Simulation summary

cubic V₂FeAl [F4̄3m, #216], double counting: fixed, bands: r2scan, kelvin: 600 by r2SCAN+DMFT at 600 K with a fixed double counting => magnetic ions' share of the states at the poorer edge of the gap by DMFT, taken as 0 if there is no gap or a wide band sets it 0.00 %
cubic W₃Mo₄Mn [Im3̄m, #229] by PBEsol+DMFT at 600 K with a fixed double counting => magnetic ions' share of the states at the poorer edge of the gap by DMFT, taken as 0 if there is no gap or a wide band sets it 0.00 %
orthorhombic VNiGe [Pnma, #62], double counting: fixed, bands: r2scan, kelvin: 600 by r2SCAN+DMFT at 600 K with a fixed double counting => magnetic ions' share of the states at the poorer edge of the gap by DMFT, taken as 0 if there is no gap or a wide band sets it 0.00 %
tetragonal Nb₂MnB₂ [P4/mbm, #127] by PBEsol+DMFT at 600 K with a fixed double counting => magnetic ions' share of the states at the poorer edge of the gap by DMFT, taken as 0 if there is no gap or a wide band sets it 0.00 %